crystal & symmetry & theory & result \\
\hline
K2PdICl3 & Amm2 & r²SCAN + spin-orbit coupling & r²SCAN bandgap including SOC 0.85 eV \\
CaLaAgAu intermetallic & F-43m & r2SCAN meta-GGA & elastic stiffness C11 84.4 GPa; elastic stiffness C12 46.3 GPa; elastic stiffness C44 22.9 GPa \\
La2Cu4GaSi3 & P-4m2 & r2SCAN meta-GGA & number of electrons in occupied 5d states per La atom 2.4; centroid of the occupied La 5d PDOS (EF = 0) -2.66 eV; number of electrons in occupied 4f states per La atom 0.2; centroid of the occupied La 4f PDOS (EF = 0) -1.97 eV; number of electrons in occupied 3d states per Cu atom 9.7; centroid of the occupied Cu 3d PDOS (EF = 0) -3.56 eV \\
Y4Si2C & C2/m & r2SCAN meta-GGA & elastic stiffness C44 75.0 GPa; elastic stiffness C55 74.4 GPa; elastic stiffness C66 69.3 GPa; elastic stiffness C15 0.2 GPa; elastic stiffness C25 -3.7 GPa; elastic stiffness C35 8.5 GPa \\
LaScB12 (lanthanum scandium boride) & P4/mmm & r2SCAN meta-GGA & CIELAB lightness L* 56; redness (a*) -9; b* coordinate in CIELAB colour space -14; chroma C* 17 \\
SrTcO3 & Pnma & r2SCAN meta-GGA & magnetization M 0.00 μB per atom \\
MgPt2Sn2 & C2/m & r2SCAN meta-GGA & ⟨V_Bader⟩(Mg) 8.1 Å^3; ⟨V_Bader⟩(Pt) 28.2 Å^3; ⟨V_Bader⟩(Sn) 22.6 Å^3 \\
ZrRhAg2 & I4/mmm & r2SCAN meta-GGA & D(EF) 0.26 per eV per atom \\
Ti2Co5GaB2 & P4/mbm & r2SCAN meta-GGA & resistivity–mean free path product along the worst axis 42.6 ×10⁻¹⁶ Ω m²; spin polarization P of the electric current 64 % \\
ZrMoSb4 & Cm & r2SCAN meta-GGA & intensity reflection coefficient at 450 nm 51 %; intensity reflection coefficient at 550 nm 51 %; intensity reflection coefficient at 633 nm 52 %; intensity reflection coefficient at 650 nm 52 % \\
La2Te (lanthanum telluride) & I4/mmm & r²SCAN+rVV10 & modulus of elasticity in shear 28.6 GPa; modulus of elasticity in tension 73.7 GPa; Poisson's coefficient ν 0.29; ρ 7.07 g/cm3; bulk modulus 58.3 GPa; elastic anisotropy index Aᵁ 0.62 \\
Sr3NbO6 (strontium niobium oxide) & P21/c & r2SCAN meta-GGA & magnetization M 0.10 μB per atom \\
IrZrLa2P2O2 & P-4m2 & r2SCAN meta-GGA & size of the Zr NMR quadrupolar coupling CQ 42.5 MHz; highest nuclear quadrupole resonance frequency of zirconium 12.8 MHz; principal component of the electric field gradient at the phosphorus site 7.44 ×10²¹ V/m²; asymmetry parameter η of the P EFG tensor 0.50 \\
Cr2CoIr5 & Amm2 & r2SCAN meta-GGA & ⟨V_Bader⟩(Cr) 8.9 Å^3; ⟨V_Bader⟩(Co) 10.3 Å^3; ⟨V_Bader⟩(Ir) 15.8 Å^3 \\
Cs4Bi2MnCl12 (cesium bismuth manganese chloride) & R-3m & HSE06 hybrid DFT & magnitude of the largest Mn magnetic moment within atomic spheres 4.46 μ_B \\
HfTeSe4 & P2/m & r²SCAN+rVV10 & hydrostatic pressure coefficient of the energy gap -81.8 meV/GPa; calculated change in band gap per unit volumetric strain 2.12 eV; calculated direct-gap volume deformation potential aV 2.12 eV; bulk modulus 25.9 GPa \\
CaCu8Zn4 intermetallic & I4/mmm & r2SCAN meta-GGA & unscreened Drude ħω_p 6.27 eV; smallest principal Drude plasma energy ħω_p 5.80 eV; lowest plasmon energy 11.92 eV; plasmonic quality factor −ε1/ε2 at 633 nm 1.5; solar absorptance of an opaque sample 22 %; T_vis of a 10 nm film 32 % \\
RbPb2Co2F11 (rubidium lead cobalt fluoride) & Imm2 & r²SCAN+U & principal component of the electric field gradient at the cobalt site 22.5 ×10²¹ V/m²; asymmetry parameter η of the Co EFG tensor 0.18; size of the Co NMR quadrupolar coupling CQ 228 MHz; highest nuclear quadrupole resonance frequency of cobalt 48.7 MHz \\
CH3O3PSn & P21/c & r²SCAN+rVV10 & number of electrons in occupied 2p states per C atom 3.6; mean energy of the filled carbon 2p states measured from the valence band edge -4.48 eV; number of electrons in occupied 3p states per P atom 1.2; mean energy of the filled phosphorus 3p states measured from the valence band edge -5.43 eV; number of electrons in occupied 2p states per O atom 5.0; mean energy of the filled oxygen 2p states measured from the valence band edge -3.43 eV \\
Na2UPuSe4 (sodium uranium plutonium selenide) & P2/m & r²SCAN+rVV10 & atomic volume 26.4 A^3/atom \\
EuCuGa2 & Cmcm & r2SCAN meta-GGA & average Bader charge of Eu 1.27 e; average Bader charge of Cu -0.58 e; average Bader charge of Ga -0.34 e \\
Nb12ZnAl3 intermetallic & Pmmm & r2SCAN meta-GGA & number of electrons in occupied 4d states per Nb atom 4.3; centroid of the occupied Nb 4d PDOS (EF = 0) -1.86 eV; number of electrons in occupied 3d states per Zn atom 9.9; centroid of the occupied Zn 3d PDOS (EF = 0) -7.10 eV; number of electrons in occupied 3p states per Al atom 2.2; centroid of the occupied Al 3p PDOS (EF = 0) -2.54 eV \\
CaHfNi4Si4 (calcium hafnium nickel silicide) & P4/mmm & r2SCAN meta-GGA & intraband plasma frequency 4.69 eV; root-mean-square Fermi velocity 4.89 ×10⁵ m/s; resistivity–mean free path product (ρλ) 11.5 ×10⁻¹⁶ Ω m²; plasma frequency along the direction where it is lowest 4.55 eV; largest principal value of ωp 4.97 eV; resistivity × MFP along the best axis 10.9 ×10⁻¹⁶ Ω m² \\
CdSeO3·H2O & Pnma & r²SCAN+rVV10 & number of electrons in occupied 4d states per Cd atom 9.9; mean energy of the filled cadmium 4d states measured from the valence band edge -6.05 eV; number of electrons in occupied 1s states per H atom 0.4; mean energy of the filled hydrogen 1s states measured from the valence band edge -6.98 eV; number of electrons in occupied 4p states per Se atom 2.1; mean energy of the filled selenium 4p states measured from the valence band edge -4.46 eV \\